First-principles data

Task: estimate the r2SCAN+rVV10 result for P-3m1 La2O3(01-11) on I222 Ag2BaSnSe4(001).
Answer: work of separation W_sep 0.62 J m-2, minimum distance across the interface d_min 2.38 Å and interface dipole -1.24 eV

Q: What does r2SCAN+rVV10 give for CaPdF6(12-32) deposited on MgTe(10-10)?
A: The work of separation W_sep is 2.98 J m-2, the minimum distance across the interface d_min is 1.83 Å and the interface dipole is 1.95 eV.

Q: What does r2SCAN+rVV10 give for I41/amd TiO2(101) on F-43m InAs(110)?
A: The work of separation W_sep is 0.21 J m-2, the minimum distance across the interface d_min is 1.85 Å and the interface dipole is 0.41 eV.

Task: estimate the r2SCAN+rVV10 result for the Sc2Si2O7(110) (thortveitite structure)/Ti(0001) interface (remark: this method failed its lab check).
Answer: work of separation W_sep 1.90 J m-2, interfacial work of adhesion (bounded above by 2γ of the metal) 1.90 J m-2 and contact angle 102 degrees